Calculated properties

crystal	symmetry	theory	result	expt.
Ga7Ge9Te8	R3m	optB86b-vdW	mass per unit volume 5.30 g/cc; energy above the lowest-energy combination of other phases 30 meV atom⁻¹; total density of states (TDOS) at EF 0.13 per eV per atom	-
Sr4AlTi3O12	Im-3m	DFT (r2SCAN)	mass per unit volume 5.06 g/cc; energy above the lowest-energy combination of other phases 25 meV atom⁻¹; cohesive energy (E_coh) 6.25 eV per atom; total density of states (TDOS) at EF 0.29 per eV per atom	-
La3BiO3	P42/mnm	r²SCAN+rVV10	mass per unit volume 7.14 g/cc; energy above the lowest-energy combination of other phases 18 meV atom⁻¹; cohesive energy (E_coh) 6.43 eV per atom	-
Cs2ZrO3	Cmme	r²SCAN+rVV10	mass per unit volume 4.40 g/cc; cohesive energy (E_coh) 5.30 eV per atom	Cs2ZrO3 (orthorhombic, Cmcm): density = 5.2 g/cm³ (theoretical (X-ray) density)
SrCaBiTaO6	P21	DFT (r2SCAN)	mass per unit volume 7.27 g/cc; energy above the lowest-energy combination of other phases 29 meV atom⁻¹; cohesive energy (E_coh) 5.91 eV per atom	-
BeSiN2	P-4m2	DFT (r2SCAN)	mass per unit volume 3.26 g/cc; cohesive energy (E_coh) 5.89 eV per atom	BeSiN2 (wurtzite, P63mc): density = 3.24 g/cm³ (calculated from lattice parameters, X-ray)
RbAlF4	P4/mbm	r²SCAN+rVV10	mass per unit volume 3.89 g/cc; energy above the lowest-energy combination of other phases -28 meV atom⁻¹; cohesive energy (E_coh) 5.05 eV per atom	-
Na2Si2O5	I4/m	DFT (r2SCAN)	mass per unit volume 2.42 g/cc; energy above the lowest-energy combination of other phases 67 meV atom⁻¹; cohesive energy (E_coh) 5.52 eV per atom	Na2Si2O5 (amorphous): density = 2.486 g/cm³
NH4KC2O4·H2O	P-1	r²SCAN+rVV10	mass per unit volume 1.86 g/cc; energy above the lowest-energy combination of other phases 49 meV atom⁻¹; cohesive energy (E_coh) 4.39 eV per atom	-
Zr5Sn2Si	I4/mcm	DFT (r2SCAN)	mass per unit volume 7.06 g/cc; energy above the lowest-energy combination of other phases -3 meV atom⁻¹; cohesive energy (E_coh) 5.68 eV per atom; total density of states (TDOS) at EF 0.63 per eV per atom	-
BeZnGa2As2Te2	P2	DFT (r2SCAN)	mass per unit volume 5.33 g/cc; energy above the lowest-energy combination of other phases 38 meV atom⁻¹; cohesive energy (E_coh) 3.09 eV per atom	-
AuScHf2N2	P63/mmc	DFT (LDA)	mass per unit volume 12.64 g/cc; energy above the lowest-energy combination of other phases 99 meV atom⁻¹; total density of states (TDOS) at EF 0.23 per eV per atom	-
CsRb2Bi2Nb3O12	R32	DFT (r2SCAN)	mass per unit volume 4.99 g/cc; energy above the lowest-energy combination of other phases 84 meV atom⁻¹; cohesive energy (E_coh) 5.29 eV per atom	-
Co2Ni5Ga4Sb4	R3m	r²SCAN+rVV10	mass per unit volume 8.72 g/cc; energy above the lowest-energy combination of other phases 41 meV atom⁻¹; cohesive energy (E_coh) 4.12 eV per atom; total density of states (TDOS) at EF 0.45 per eV per atom	-
NaLi2Ni2O4	C2/m	r²SCAN+U	mass per unit volume 3.88 g/cc; energy above the lowest-energy combination of other phases 83 meV atom⁻¹	-
CsAg2I3	P21	DFT (r2SCAN)	mass per unit volume 5.26 g/cc; energy above the lowest-energy combination of other phases 33 meV atom⁻¹; cohesive energy (E_coh) 2.49 eV per atom	-
TiNbSe4	P2/m	r²SCAN+D4	mass per unit volume 5.66 g/cc; energy above the lowest-energy combination of other phases 29 meV atom⁻¹; total density of states (TDOS) at EF 0.42 per eV per atom	-
Ta2Ni5Pd	P4/mmm	DFT (PBEsol)	mass per unit volume 12.69 g/cc; energy above the lowest-energy combination of other phases 42 meV atom⁻¹; total density of states (TDOS) at EF 0.38 per eV per atom	-
La5Au2Bi	I4/mcm	r²SCAN+rVV10	mass per unit volume 8.70 g/cc; energy above the lowest-energy combination of other phases 33 meV atom⁻¹; cohesive energy (E_coh) 4.68 eV per atom; total density of states (TDOS) at EF 0.94 per eV per atom	-
Li5B6C6	P-31m	DFT (r2SCAN)	mass per unit volume 2.08 g/cc; energy above the lowest-energy combination of other phases 57 meV atom⁻¹; cohesive energy (E_coh) 5.67 eV per atom; total density of states (TDOS) at EF 0.21 per eV per atom	-
Zn2P2S6	C2/c	r²SCAN+rVV10	mass per unit volume 2.88 g/cc; energy above the lowest-energy combination of other phases 38 meV atom⁻¹; cohesive energy (E_coh) 3.37 eV per atom	Zn2P2S6 (monoclinic, C2/m): density = 3.18 g/cm³
ZnSiAs2	P-42c	DFT (r2SCAN)	mass per unit volume 4.71 g/cc; energy above the lowest-energy combination of other phases 24 meV atom⁻¹; cohesive energy (E_coh) 3.23 eV per atom	ZnSiAs2 (chalcopyrite, I-42d): density = 4.7 g/cm³
stannite Cu2HgGeS4	I-42m	DFT (r2SCAN)	mass per unit volume 5.52 g/cc; energy above the lowest-energy combination of other phases -1 meV atom⁻¹; cohesive energy (E_coh) 3.37 eV per atom	density = 5.5339 g/cm³ (tetragonal, low-temperature modification, X-ray density)
LiMg4Pd2Pt4Tl	P4/nmm	DFT (r2SCAN)	mass per unit volume 11.53 g/cc; energy above the lowest-energy combination of other phases 56 meV atom⁻¹; cohesive energy (E_coh) 4.14 eV per atom; total density of states (TDOS) at EF 0.26 per eV per atom	-
Ba5Pt2In	I4/mcm	DFT (r2SCAN)	mass per unit volume 6.58 g/cc; energy above the lowest-energy combination of other phases 17 meV atom⁻¹; cohesive energy (E_coh) 3.66 eV per atom; total density of states (TDOS) at EF 0.71 per eV per atom	-
CsBeSiH5	P21/c	DFT (r2SCAN)	mass per unit volume 2.00 g/cc; energy above the lowest-energy combination of other phases 16 meV atom⁻¹; cohesive energy (E_coh) 2.80 eV per atom	-
NaY7Si8	Pmmn	DFT (r2SCAN)	mass per unit volume 4.12 g/cc; energy above the lowest-energy combination of other phases 9 meV atom⁻¹; cohesive energy (E_coh) 5.00 eV per atom; total density of states (TDOS) at EF 0.45 per eV per atom	-
VO2F	C2/m	r²SCAN+rVV10	mass per unit volume 2.88 g/cc; cohesive energy (E_coh) 5.52 eV per atom	-
KSr2Ti2TaN6	P4/nmm	DFT (r2SCAN)	mass per unit volume 5.21 g/cc; cohesive energy (E_coh) 5.62 eV per atom	-
PdTiCl6	I4122	r²SCAN+U	mass per unit volume 2.16 g/cc; energy above the lowest-energy combination of other phases 28 meV atom⁻¹	-
SrSmTl2	P4/mmm	BEEF-vdW	mass per unit volume 8.38 g/cc; total density of states (TDOS) at EF 0.77 per eV per atom	-
CsTaWO5F2	Cm	r²SCAN+rVV10	mass per unit volume 6.51 g/cc; energy above the lowest-energy combination of other phases 25 meV atom⁻¹; cohesive energy (E_coh) 6.26 eV per atom	-